- pyrochlore lanthanum stannate, [110] axis strained uniaxially by +1.5%: PET-OMAD-S (machine-learned potential) energy difference ΔE with respect to the unstrained lattice 1.681 meV/atom, applied uniaxial stress (σ > 0 for tension) 2.452 GPa
- CsNaPdSi2 (P-6m2): r2SCAN compression modulus 22 GPa
- C7H8N4Te (P21), at 3 GPa: PET-OMAD-S+D3(BJ) (machine-learned potential) average volume per atom 8 Å3/atom
- WZn6 (Fm-3m): HSEsol computed VBM–CBM gap 0.0 eV
- ordered Ba0.75Ca0.25O (Cmmm): PBEsol elastic Debye temperature θD 334.7 K
- SnGa4O7 (Pc): MACE-MPA-0+D3(BJ) (machine-learned potential) enthalpy of formation -1.8 eV atom⁻¹
- Cs4Ca2Cl4IBr3 (Amm2), +1% uniaxial strain along [010]: HSE06 computed VBM–CBM gap 5.4 eV
- Cs3Ag2I (P4/mmm), [100] axis strained uniaxially by -1.5%: HSE06 average volume per atom 48 Å3/atom
- SnNi3S4 (P-43m): LDA electronic DOS in a window of about ±0.2 eV centered on the Fermi energy 0.823 states/eV per atom
- Cs2PbGe2Te4 (C2/m): HSE06 computed minimum direct energy gap 1.362 eV
- LiNbO3-type magnesium titanate: PBEsol hole effective mass mh* harmonically averaged over directions 1.872 m_0
- RaMgBiH (P3m1): r2SCAN ρ_calc 6.713 g cm⁻³, avg. NN distance rNN 2.382 Å, lattice parameter a 4.879 Å, c 5.523 Å, avg. NN distance at the Bi site (3 neighbors) 2.878 Å
- Ga2TeSe4 (I4/m): LDA electron effective mass m* 0.23 m_0
- LaMn2Si2N (Cmmm), -1% uniaxial strain along [100]: TM electronic DOS in a window of about ±0.4 eV centered on the Fermi energy 0.588 states/eV per atom, highest spin magnetic moment among all atomic sites 2.114 μB
- ScMnSi (P4/nmm): LDA second-order elastic constant C44 70.21 GPa, highest spin magnetic moment among all atomic sites 1.649 μB, magnetocrystalline anisotropy energy E_MCA (positive favors an easy axis) 0.081 meV/atom, volumetric magnetocrystalline anisotropy Kmc (positive for easy axis, negative for easy plane) 0.866 MJ/m³, orbital moment of the most magnetic element 0.026 μB
- ordered Ta0.5Nb0.5N (P-3m1), +1.5% (11-20) biaxial strain: MS-B86bl (remark: doubtful) avg. Fermi velocity vF 4.647 10⁵ m/s
- Ir2Ni (P-3m1): WC electronic DOS in a window of about ±0.2 eV centered on the Fermi energy 1.316 states/eV per atom, avg. Fermi velocity vF 3.871 10⁵ m/s
- MgPd2Ag (Fm-3m): LDA electronic DOS in a window of about ±0.2 eV centered on the Fermi energy 0.207 states/eV per atom
- ordered CdMo0.5W0.5O4 (I-4): HSE06 electron effective mass m* 0.85 m_0
- TiRhCoTl (F-43m): PBEsol (remark: without LO-TO splitting) highest phonon wavenumber at q = 0 (without LO–TO splitting) 199 1/cm
- TiRh (P4/mmm), [001] axis strained uniaxially by -3%: TM (remark: doubtful: the average over energy may be far from the value at the Fermi level itself, and can even change the other way) electronic DOS in a window of about ±0.2 eV centered on the Fermi energy 1.296 states/eV per atom
- Ca2ZrO2Se2 (I4/mmm): mBJ hole effective mass mh* harmonically averaged over directions 0.539 m_0
- SnPbSi4CGe5 (R3), +2.4% (0001) biaxial strain: LAK electronic DOS in a window of about ±0.4 eV centered on the Fermi energy 0.079 states/eV per atom
- wolframite-type nickel molybdate, P = 10 GPa: r2SCAN magnetic moment 0.3 μB per atom